DFT results

Formula	Space group	Case	Method	Remark	Result	experiment
CdInPS	R3m	V on In's site	r2SCAN+rVV10, against HSE06's band edges	-	donor transition level below the conduction band minimum 1.25 eV; min(E_T − E_V, E_C − E_T) for the deepest defect level 0.33 eV; defect emission peak energy 1.00 eV; defect capture barrier E_b (classical) 1.03 eV	-
HgCd4Te5	I-4	(310) surface	r2SCAN+rVV10	-	surface formation energy 0.43 J/m^2	-
monoclinic Ir2 O1 Sc6	P21/c, #14	-	r2SCAN	-	density ρ 6.65 g/cm³; energy relative to competing phases 35 meV per atom; cohesive energy of the solid 5.88 eV/atom; Fermi-level density of states 0.72 per eV per atom	-
Mg3Nb2O8	C2/c	-	r2SCAN	-	atomic volume 11.0 A^3/atom	-
orthorhombic Fe6 Ga6 Hf1	Immm, #71	-	r2SCAN	-	formation energy per atom -0.25 eV/atom	-
Ti(CO3)2	Pa-3	-	r2SCAN	-	magnetization M 0.00 μB per atom	-
Cd4SeS3	Pmn21	Ge on Se's site	r2SCAN+rVV10, against HSE06's band edges	-	donor transition level below the conduction band minimum 1.14 eV; acceptor level above the VBM 1.47 eV; min(E_T − E_V, E_C − E_T) for the deepest defect level 0.90 eV	-
orthorhombic Cu1 Hg2 In1 S4	Pmn21, #31	(1 1 0) surface	the study of adsorption in HSE06 (starting from r2SCAN's structures)	at this coverage	E_ads(H) from HSE06 1.29 eV	-
tetragonal Nb2 Sn1	P42/mnm, #136	-	r2SCAN	-	density ρ 8.84 g/cm³; energy relative to competing phases 89 meV per atom; cohesive energy of the solid 5.49 eV/atom; Fermi-level density of states 0.88 per eV per atom	-
rhombohedral C3 Hg2 Ti5	R-3m, #166	-	PBEsol	-	shear modulus μ 88 GPa; modulus of elasticity in tension 223 GPa	-
monoclinic potassium tetraiodoaurate(III)	P21/c, #14	-	r2SCAN+rVV10	-	density ρ 5.34 g/cm³; energy relative to competing phases -8 meV per atom; cohesive energy of the solid 2.37 eV/atom	-
tetragonal ordered Sn0.5Ge0.5O2	P-421m, #113	-	HSE06	-	atomic volume 10.6 A^3/atom	-
cubic Fe1 Ni1 Ti4	F-43m, #216	-	r2SCAN	-	largest site-resolved magnetic moment 2.16 μB; saturation magnetization 0.03 T; magnitude of the spin polarisation P at the Fermi energy 23 %; min(E_non-FM) − E_FM 24 meV per magnetic atom	-
Mo5B6	Cmmm	-	PBEsol	-	shear modulus μ 203 GPa; modulus of elasticity in tension 506 GPa	-
cubic Ca1 Cu3 O12 Sn4	Im-3, #204	-	r2SCAN+U	-	atomic volume 11.3 A^3/atom	-
pyrochlore Lu2V2O7	-	(3 3 1) surface	r2SCAN+U+rVV10	-	surface formation energy 1.40 J/m^2	-
trigonal O6 Sn1 Ti2	P-31m, #162	-	r2SCAN	-	atomic volume 10.8 A^3/atom	-
tetragonal Si1 Ti1 Y1	P4/nmm, #129	-	optB86b-vdW	-	γ (most stable face and termination) 0.99 J/m^2; work function of the most stable termination of the lowest-energy surface 3.13 eV	-
ullmannite-type PdSbSe	-	-	r2SCAN	-	density ρ 7.82 g/cm³; energy relative to competing phases -71 meV per atom; cohesive energy of the solid 3.50 eV/atom; Fermi-level density of states 0.42 per eV per atom	density 8.09 g/cm³ (milotaite, calculated from X-ray cell)
tetragonal Al4 La1 Mg8	I4/mmm, #139	(2 1 0) surface	r2SCAN	-	surface formation energy 0.82 J/m^2	-
δ′-SrSiO3	P21/c	Ti on Si's site	the study of a defect (r2SCAN, against HSE06's band edges, with one trapped carrier's self-interaction removed)	-	formation energy of the defect with the Fermi level at mid-gap, under growth conditions that favour it 0.86 eV	-
rhombohedral O3 Rb2 Sn2	R-3m, #166	-	the study of doping limits (r2SCAN+rVV10, against HSE06's band edges)	-	n-type doping limit (E_CBM − E_F) -0.13 eV	-
orthorhombic copper manganese arsenide	Pnma, #62	point defect Zn_i	r2SCAN	may include the filling of a band	voltage for inserting one zinc atom -1.33 V	-
hexagonal Ga3 Ru1 Zr2	P63/mmc, #194	-	r2SCAN+rVV10	-	shear modulus μ 91 GPa; modulus of elasticity in tension 229 GPa	-
spinel Y2CdS4	Fd-3m, #227	-	r2SCAN	-	atomic volume 25.4 A^3/atom	-
ScZr9Al2	P4/mmm	-	r2SCAN	-	magnetization M 0.00 μB per atom	-
tetragonal Ga8 Pd1 Sc2	P4/mmm, #123	-	r2SCAN	-	atomic volume 17.1 A^3/atom	-
orthorhombic Al2 Fe3 Y1	Cmmm, #65	-	r2SCAN	-	root-mean-square Fermi speed ⟨v_F²⟩^(1/2) 4.98 10⁵ m/s; plasma energy along the a direction 4.46 eV; plasma frequency along the b axis 4.08 eV; plasma frequency ω_p along c 4.73 eV	-
rhombohedral F6 Hf1 Hg1	R-3, #148	-	r2SCAN	-	magnetization M 0.00 μB per atom	-
monoclinic Cs2 Se3 Sn1	C2/m, #12	-	HSE06+D3	-	magnetization M 0.00 μB per atom	-
monoclinic C1 N2 Ti6	C2/m, #12	(0 0 1) surface	r2SCAN	-	r²SCAN adsorption energy E_ads of molecularly adsorbed NH3 -1.18 eV	-
tetragonal Ag8 Al1	I4/mmm, #139	-	r2SCAN	-	formation energy per atom -0.01 eV/atom	-